Computed values

Task: estimate the binary-encounter-Bethe (BEB) theory on Hartree-Fock orbitals with an ωB97M-V threshold result for gaseous GaMe3(PMe3) (name: trimethyl(trimethylphosphine)gallium) (remark: not checked against measurements).
Answer: peak total electron-impact ionization cross section 24.6 Å² and electron energy at the peak of the ionization cross section 72 eV

Task: estimate the binary-encounter-Bethe (BEB) theory on Hartree-Fock orbitals with an ωB97M-V threshold result for gaseous Ni(CO)3(PH3) (name: tricarbonyl(phosphine)nickel) (remark: not checked against measurements; its ionization threshold is unsure; Hartree-Fock's electronic state may differ from DFT's).
Answer: peak total electron-impact ionization cross section 14.5 Å² and electron energy at the peak of the ionization cross section 100 eV

Task: estimate the binary-encounter-Bethe (BEB) theory on Hartree-Fock orbitals with an ωB97M-V threshold result for gaseous FeCp(CO) (name: carbonyl(cyclopentadienyl)iron) (remark: not checked against measurements; Hartree-Fock's electronic state may differ from DFT's).
Answer: peak total electron-impact ionization cross section 15.8 Å² and electron energy at the peak of the ionization cross section 82 eV

Q: What does binary-encounter-Bethe (BEB) theory on Hartree-Fock orbitals with an ωB97M-V threshold give for gaseous GeMe2(CF3) (name: dimethyl(trifluoromethyl)germanium) (remark: not checked against measurements)?
A: The peak total electron-impact ionization cross section is 12.7 Å² and the electron energy at the peak of the ionization cross section is 86 eV.

Task: estimate the binary-encounter-Bethe (BEB) theory on Hartree-Fock orbitals with an ωB97M-V threshold result for gaseous Ca(OH) (name: hydroxocalcium) (remark: not checked against measurements).
Answer: peak total electron-impact ionization cross section 6.70 Å² and electron energy at the peak of the ionization cross section 42 eV

Task: estimate the binary-encounter-Bethe (BEB) theory on Hartree-Fock orbitals with an ωB97M-V threshold result for gaseous YEtCl2 (name: dichloro(ethyl)yttrium) (remark: not checked against measurements; Hartree-Fock's electronic state may differ from DFT's).
Answer: peak total electron-impact ionization cross section 15.9 Å² and electron energy at the peak of the ionization cross section 70 eV

Task: estimate the binary-encounter-Bethe (BEB) theory on Hartree-Fock orbitals with an ωB97M-V threshold result for gaseous AuO (name: gold monoxide) (remark: not checked against measurements; Hartree-Fock's electronic state may differ from DFT's).
Answer: peak total electron-impact ionization cross section 7.12 Å² and electron energy at the peak of the ionization cross section 87 eV

Task: estimate the binary-encounter-Bethe (BEB) theory on Hartree-Fock orbitals with an ωB97M-V threshold result for gaseous CH2Ph (name: benzyl radical).
Answer: peak total electron-impact ionization cross section 14.9 Å²

Task: estimate the binary-encounter-Bethe (BEB) theory on Hartree-Fock orbitals with an ωB97M-V threshold result for gaseous TaCl4(OtBu) (name: (tert-butoxo)tetrachlorotantalum) (remark: not checked against measurements; its ionization threshold is unsure; Hartree-Fock's electronic state may differ from DFT's).
Answer: peak total electron-impact ionization cross section 26.4 Å² and electron energy at the peak of the ionization cross section 76 eV

Task: estimate the binary-encounter-Bethe (BEB) theory on Hartree-Fock orbitals with an ωB97M-V threshold result for gaseous SnMe2(OMe)2 (name: dimethoxodimethyltin) (remark: not checked against measurements).
Answer: peak total electron-impact ionization cross section 17.8 Å² and electron energy at the peak of the ionization cross section 78 eV

Q: What does binary-encounter-Bethe (BEB) theory on Hartree-Fock orbitals with an ωB97M-V threshold give for gaseous BEt (name: ethylboron) (remark: not checked against measurements)?
A: The peak total electron-impact ionization cross section is 7.70 Å² and the electron energy at the peak of the ionization cross section is 69 eV.

Task: estimate the binary-encounter-Bethe (BEB) theory on Hartree-Fock orbitals with an ωB97M-V threshold result for gaseous Ir(chd) (name: (1,3-cyclohexadiene)iridium) (remark: not checked against measurements; Hartree-Fock's electronic state may differ from DFT's).
Answer: peak total electron-impact ionization cross section 20.5 Å² and electron energy at the peak of the ionization cross section 72 eV

Task: estimate the binary-encounter-Bethe (BEB) theory on Hartree-Fock orbitals with an ωB97M-V threshold result for gaseous RuHCl2 (name: dichlorohydridoruthenium) (remark: not checked against measurements; Hartree-Fock's electronic state may differ from DFT's).
Answer: peak total electron-impact ionization cross section 11.1 Å² and electron energy at the peak of the ionization cross section 73 eV

Task: estimate the binary-encounter-Bethe (BEB) theory on Hartree-Fock orbitals with an ωB97M-V threshold result for gaseous ZnBrI (name: bromoiodozinc) (remark: not checked against measurements).
Answer: peak total electron-impact ionization cross section 11.7 Å² and electron energy at the peak of the ionization cross section 60 eV

Q: What does binary-encounter-Bethe (BEB) theory on Hartree-Fock orbitals with an ωB97M-V threshold give for gaseous GaF3(thf) (name: trifluoro(tetrahydrofuran)gallium) (remark: not checked against measurements)?
A: The peak total electron-impact ionization cross section is 15.2 Å² and the electron energy at the peak of the ionization cross section is 100 eV.

Task: estimate the binary-encounter-Bethe (BEB) theory on Hartree-Fock orbitals with an ωB97M-V threshold result for gaseous MeCp (name: methylcyclopentadienyl radical) (remark: its ionization threshold is unsure).
Answer: peak total electron-impact ionization cross section 13.4 Å²

Task: estimate the binary-encounter-Bethe (BEB) theory on Hartree-Fock orbitals with an ωB97M-V threshold result for gaseous SbOBr2 (name: dibromooxoantimony) (remark: not checked against measurements; its ionization threshold is unsure).
Answer: peak total electron-impact ionization cross section 12.5 Å² and electron energy at the peak of the ionization cross section 66 eV

Q: What does binary-encounter-Bethe (BEB) theory on Hartree-Fock orbitals with an ωB97M-V threshold give for gaseous CMe2 (name: dimethylcarbon) (remark: not checked against measurements; a ground state's spin is unsure)?
A: The peak total electron-impact ionization cross section is 8.12 Å² and the electron energy at the peak of the ionization cross section is 72 eV.

Q: What does binary-encounter-Bethe (BEB) theory on Hartree-Fock orbitals with an ωB97M-V threshold give for gaseous SiCl3(NCO) (name: trichloro(isocyanato)silane) (remark: not checked against measurements)?
A: The peak total electron-impact ionization cross section is 14.6 Å² and the electron energy at the peak of the ionization cross section is 80 eV.

Task: estimate the binary-encounter-Bethe (BEB) theory on Hartree-Fock orbitals with an ωB97M-V threshold result for gaseous [LiCl]2 (name: lithium chloride dimer) (remark: not checked against measurements).
Answer: peak total electron-impact ionization cross section 9.94 Å² and electron energy at the peak of the ionization cross section 61 eV

Task: estimate the binary-encounter-Bethe (BEB) theory on Hartree-Fock orbitals with an ωB97M-V threshold result for gaseous ZrH4 (name: zirconium tetrahydride) (remark: not checked against measurements; Hartree-Fock's electronic state may differ from DFT's).
Answer: peak total electron-impact ionization cross section 7.10 Å² and electron energy at the peak of the ionization cross section 58 eV

Q: What does binary-encounter-Bethe (BEB) theory on Hartree-Fock orbitals with an ωB97M-V threshold give for gaseous TaS (name: tantalum monosulfide) (remark: not checked against measurements; Hartree-Fock's electronic state may differ from DFT's; a ground state's spin is unsure)?
A: The peak total electron-impact ionization cross section is 9.62 Å² and the electron energy at the peak of the ionization cross section is 54 eV.

Q: What does binary-encounter-Bethe (BEB) theory on Hartree-Fock orbitals with an ωB97M-V threshold give for gaseous WH6 (name: tungsten hexahydride) (remark: not checked against measurements; Hartree-Fock's electronic state may differ from DFT's)?
A: The peak total electron-impact ionization cross section is 8.26 Å² and the electron energy at the peak of the ionization cross section is 64 eV.

Task: estimate the binary-encounter-Bethe (BEB) theory on Hartree-Fock orbitals with an ωB97M-V threshold result for gaseous Ti(vinyl)(OMe)3 (name: trimethoxo(vinyl)titanium) (remark: not checked against measurements; Hartree-Fock's electronic state may differ from DFT's).
Answer: peak total electron-impact ionization cross section 20.6 Å² and electron energy at the peak of the ionization cross section 83 eV